- vanadium manganese gallium carbide V3MnGa2C2 in P3m1: HSE06 hybrid DFT near-Fermi-level density of states (DOS, window half-width ≈ 0.4 eV) 0.327 states/eV per atom, near-EF spin polarization -18.63 %, largest single-site spin moment (m_max) 3.373 μB
- La2Rh2Pd intermetallic in Immm, (100) surface, film thickness 6.9 Å: r2SCAN meta-GGA avg. NN distance rNN 2.681 Å, film thickness (nucleus to nucleus) 4.894 Å, min. internuclear distance 2.544 Å
- IrCu2Al9 intermetallic in P4/mmm, neutral missing iridium atom (v_Ir), 48-atom cell, chemical potentials of the pure elements: r2SCAN meta-GGA formation enthalpy 2.78 eV
- rubidium potassium fluoride Rb4KF5 in I4/m, strontium atom occupying a rubidium lattice site (Sr_Rb), 1 out of 12: DFT (PBEsol) energy of substitution 0.00 eV